Task: estimate the r2SCAN+rVV10 result for polar orthorhombic (Pca21) Hf0.5Zr0.5O2 with Y on 12.5% of the cation sites, Ti on 6.25% of the cation sites and compensating vacancies on 3.12% of the O sites (stress-free, one quasi-random Hf13Zr13Y4Ti2O62 cell, lowest unconstrained path found for polarization reversal in 32 formula units) (remark: not checked against measurements).
Answer: switching barrier 57.5 meV per formula unit

Task: estimate the r2SCAN+rVV10 result for polar orthorhombic ZrO2 with Ti substituting for 6.25% of the cations ((111)-oriented film at +3% biaxial strain, single Zr30Ti2O64 special quasirandom structure, lowest unconstrained polarization-switching path found for 32 formula units) (remark: not checked against measurements; the polar phase is strongly distorted).
Answer: switching barrier 1.3 meV per formula unit

Task: estimate the LDA result for polar orthorhombic ZrO2 with Ge substituting for 6.25% of the cations (zero stress, one Zr30Ge2O64 SQS supercell, coherent switching path through the t-phase) (remark: not checked against measurements).
Answer: switching barrier 22.0 meV per formula unit, energy of the reversed state relative to the start, with the dopants left in place 9.4 meV per formula unit and spontaneous polarization (half the charge switched along c) 48.0 μC/cm²

Q: What does r2SCAN+rVV10 give for polar orthorhombic (Pca21) HfO2 with uncompensated vacancies on 3.12% of the O sites ((111) film at -2% biaxial strain, Hf32O62 cell, uniform polarization reversal with the polar and spacer layers swapping roles) (remark: not checked against measurements)?
A: The switching barrier is 69.4 meV per formula unit, the energy of the reversed state relative to the start, with the dopants left in place is 13.0 meV per formula unit, the spontaneous polarization (half the charge switched along c) is 59.0 μC/cm² and the spontaneous polarization (normal to the film) is 35.3 μC/cm².

Q: What does r²SCAN give for wz-AlN with a cation-site Cr concentration of 4.17% (zero stress, single Al46Cr2N48 SQS, lowest-energy unconstrained switching path found, 48 f.u. reversed) (remark: not checked against measurements)?
A: The switching barrier is 91.6 meV per formula unit.

Task: estimate the r2SCAN+rVV10 result for wz-AlN with a cation-site B concentration of 2.08% (zero stress, single Al47BN48 SQS, lowest-energy unconstrained switching path found, 48 f.u. reversed) (remark: not checked against measurements).
Answer: switching barrier 89.3 meV per formula unit

Q: What does LDA give for polar orthorhombic (space group No. 29) HfO2 co-substituted with La (6.25% of cation sites) and Y (6.25% of cation sites) plus compensating O-site vacancies (3.12% of O sites) (zero pressure, single Hf28La2Y2O62 SQS realization, uniform (no nucleation or domain walls) switching via Pbcm with through-plane O displacement past the cations) (remark: not checked against measurements)?
A: The switching barrier is 163.7 meV per formula unit, the energy of the reversed state relative to the start, with the dopants left in place is 0.6 meV per formula unit and the spontaneous polarization (half the charge switched along c) is 71.9 μC/cm².

Q: What does HSE06 on r2SCAN+rVV10 geometries give for wz-ZnO with a cation-site Mg concentration of 33.3% ((0001)-oriented film at +3% biaxial strain, single Zn32Mg16O48 special quasirandom structure, lowest unconstrained polarization-switching path found for 48 formula units) (remark: not checked against measurements)?
A: The switching barrier is 51.0 meV per formula unit.

Task: estimate the PBEsol result for wz-GaN with a cation-site Y concentration of 16.7% ((0001) film, +3% biaxial strain, Ga40Y8N48 SQS cell, homogeneous polarization switching via the h-BN-like structure) (remark: not checked against measurements).
Answer: switching barrier 297.6 meV per formula unit and energy of the reversed state relative to the start, with the dopants left in place 0.1 meV per formula unit

Q: What does HSE06 on r2SCAN+rVV10 geometries give for HfO2:Al (Pca2₁, 6.25% cation-site substitution, 1.56% of O sites vacant for charge balance) (biaxially strained (-2%) (001) film, single Hf30Al2O63 SQS, coherent polarization reversal, O-crossing path through Pbcm (cation planes traversed)) (remark: not checked against measurements)?
A: The switching barrier is 155.1 meV per formula unit.

Task: estimate the PBEsol result for polar orthorhombic (Pca21) HfO2 with Al on 12.5% of the cation sites and Nb on 12.5% of the cation sites (at zero stress, one Hf24Al4Nb4O64 SQS realization, spatially uniform switching, roles of polar and spacer layers exchanged) (remark: not checked against measurements).
Answer: switching barrier 22.6 meV per formula unit, energy of the reversed state relative to the start, with the dopants left in place 8.9 meV per formula unit and spontaneous polarization (half the charge switched along c) 38.2 μC/cm²

Q: What does r2SCAN+rVV10 give for polar orthorhombic ZrO2 with Sn substituting for 12.5% of the cations (zero pressure, single Zr28Sn4O64 SQS realization, uniform (no nucleation or domain walls) switching via Pbcm with through-plane O displacement past the cations) (remark: not checked against measurements)?
A: The switching barrier is 129.6 meV per formula unit, the energy of the reversed state relative to the start, with the dopants left in place is 0.3 meV per formula unit and the spontaneous polarization (half the charge switched along c) is 71.3 μC/cm².

Task: estimate the LDA result for anion-substituted WZ Al0.75Sc0.25N ([P] = 8.33% of anions) (fully relaxed, one Al36Sc12P4N44 SQS, uniform switching through the layered hexagonal (P6_3/mmc) structure) (remark: not checked against measurements).
Answer: switching barrier 170.1 meV per formula unit, energy of the reversed state relative to the start, with the dopants left in place 30.5 meV per formula unit and spontaneous polarization (half the charge switched along c) 104.7 μC/cm²

Q: What does PBEsol give for polar orthorhombic HfO2 with Si substituting for 6.25% of the cations (biaxially strained (-1%) (001) film, single Hf30Si2O64 SQS, coherent polarization reversal, O-crossing path through Pbcm (cation planes traversed)) (remark: not checked against measurements)?
A: The switching barrier is 181.1 meV per formula unit, the energy of the reversed state relative to the start, with the dopants left in place is 1.2 meV per formula unit and the spontaneous polarization (half the charge switched along c) is 78.7 μC/cm².

Task: estimate the LDA result for wz-GaN with a cation-site Sc concentration of 33.3% ((0001) film, +1% biaxial strain, Ga32Sc16N48 SQS cell, homogeneous polarization switching via the h-BN-like structure) (remark: not checked against measurements).
Answer: switching barrier 252.3 meV per formula unit and energy of the reversed state relative to the start, with the dopants left in place 0.7 meV per formula unit

Task: estimate the r²SCAN result for wurtzite Al0.83Sc0.17N with In on 8.33% of the cation sites (stress-free, one quasi-random Al36Sc8In4N48 cell, lowest unconstrained path found for polarization reversal in 48 formula units) (remark: not checked against measurements).
Answer: switching barrier 77.7 meV per formula unit

Task: estimate the HSE06 on r2SCAN+rVV10 geometries result for ZrO2:Sb (Pca2₁, 6.25% cation-site substitution, 1.56% of O sites vacant for charge balance) (at zero stress, one Zr30Sb2O63 SQS realization, spatially uniform switching, roles of polar and spacer layers exchanged) (remark: not checked against measurements).
Answer: switching barrier 48.3 meV per formula unit

Q: What does LDA give for 12.5% Ce-substituted polar orthorhombic ZrO2 (space group Pca21), clustered dopant configuration (mechanically free Zr28Ce4O64 cell, single-domain switching by way of Pbcm, oxygen traversing the cation layers) (remark: not checked against measurements)?
A: The switching barrier is 134.1 meV per formula unit, the energy of the reversed state relative to the start, with the dopants left in place is 0.1 meV per formula unit and the spontaneous polarization (half the charge switched along c) is 72.2 μC/cm².

Q: What does PBEsol give for wz-AlN with a cation-site In concentration of 16.7% ((0001)-oriented film at -3% biaxial strain, single Al40In8N48 special quasirandom structure, lowest unconstrained polarization-switching path found for 48 formula units) (remark: not checked against measurements)?
A: The switching barrier is 109.1 meV per formula unit.

Task: estimate the LDA result for HfO2:Ca (Pca2₁, 3.12% cation-site substitution, 1.56% of O sites vacant for charge balance) (biaxially strained (+3%) (001) film, single Hf31CaO63 SQS, coherent polarization reversal, O-crossing path through Pbcm (cation planes traversed)) (remark: not checked against measurements).
Answer: switching barrier 154.2 meV per formula unit, energy of the reversed state relative to the start, with the dopants left in place -0.1 meV per formula unit and spontaneous polarization (half the charge switched along c) 68.8 μC/cm²

Task: estimate the PBEsol result for wz-AlN with a cation-site Lu concentration of 8.33% (zero stress, single Al44Lu4N48 SQS, lowest-energy unconstrained switching path found, 48 f.u. reversed) (remark: not checked against measurements).
Answer: switching barrier 75.3 meV per formula unit

Task: estimate the r²SCAN result for polar orthorhombic (space group No. 29) Hf0.5Zr0.5O2 with Y on 6.25% of cation sites, compensating V_O on 1.56% and uncompensated V_O on 3.12% of O sites (zero pressure, single Hf15Zr15Y2O61 SQS realization, uniform (no nucleation or domain walls) switching via Pbcm with through-plane O displacement past the cations) (remark: not checked against measurements).
Answer: switching barrier 158.2 meV per formula unit, energy of the reversed state relative to the start, with the dopants left in place 16.8 meV per formula unit and spontaneous polarization (half the charge switched along c) 67.7 μC/cm²

Q: What does LDA give for wz-AlN with a cation-site Y concentration of 50% (fully relaxed, one Al24Y24N48 SQS, uniform switching through the layered hexagonal (P6_3/mmc) structure) (remark: not checked against measurements)?
A: The switching barrier is 113.6 meV per formula unit and the energy of the reversed state relative to the start, with the dopants left in place is 9.4 meV per formula unit.

Task: estimate the PBEsol result for polar orthorhombic (Pca21) HfO2 ((111) film at +3% biaxial strain, uniform polarization reversal with the polar and spacer layers swapping roles) (remark: not checked against measurements).
Answer: switching barrier 45.3 meV per formula unit and spontaneous polarization (half the charge switched along c) 45.0 μC/cm²